AsNaSr (space group P-62m); r2SCAN; computed E<sub>g</sub> (direct): 1.46 eV
As<sub>12</sub>O<sub>20</sub>Ti (space group I23); HSE06; computed E<sub>g</sub> (direct): 4.44 eV
Bi<sub>13</sub>O<sub>20</sub> (space group I23); HSE06; computed E<sub>g</sub> (direct): 2.49 eV; calculated density: 9.10 g cm⁻³; energy above the convex hull of competing phases: 35 meV/atom
Cd2ZnTe2Se (space group Cmc21); HSE06; computed E<sub>g</sub> (direct): 1.69 eV